Computed values

r2SCAN meta-GGA gives NbCo4Cu [F-43m] a density of states N(E) averaged over approximately EF ± 0.4 eV of 0.967 states/eV per atom, a DOS spin polarization near EF of -48.58 % and a maximum site-projected spin moment of 1.684 μ_B.
rev-vdW-DF2 gives a 2D form of GeBi2Se4 [R3m] (1-layer) a calculated electronic band gap of 0.0 eV.
rVV10 predicts that ScPoBr [Pmmn] has an E_form of -1.4 eV per atom.
rVV10 predicts that TiS2 [C2/m] has a density of states N(E) averaged over approximately EF ± 0.2 eV of 0.131 states/eV per atom.
HSE06 hybrid DFT predicts that a ScAu2Zn(110) slab [Fm-3m] (6.9 Å thick film) (remark: doubtful: it includes the strain energy of another functional's geometry) has a surface energy per unit area of 1.1 J/m2.
DFT (PBEsol) gives the V_Sn (q = 0) defect in Nb2CuSn [P4/mmm] (32-atom supercell, elemental reference states) a formation enthalpy of 3.4 eV.
HSEsol gives a Ca2Hf3O8(100) slab [C2/m] (5.2 Å thick film) a calculated minimum direct band gap of 4.647 eV.
DFT-LDA gives Te substituting for As (site 3 of 3) in Al6As5Sb [P-4m2] (1 in 20) (remark: doubtful: it includes the strain energy of another functional's geometry) a substitutional energy of 1.1 eV.